## gaseous GeH3(OtBu)⁻, doublet, anion of: (tert-butoxy)germane
ωB97X-D3(BJ) results
remark: the ion is at best metastable
minimum Ge–H distance between central atom and ligand: 1.565 Å
longest Ge–H distance from the central atom to a ligand: 1.680 Å
d(Ge–O): 2.035 Å
θ_min(H–Ge–H): 97 degrees
maximum H-Ge-H angle: 105 degrees
smallest H–Ge–O valence angle: 89 degrees